K2SnHfTe3Se (space group Pm) was studied in PBEsol, where its B0 equals 31 GPa.
monoclinic InAl3AsSb3 (space group Cm) (under an applied pressure of 1 GPa) was studied in QSGW, where its calculated bandgap energy equals 1.38 eV.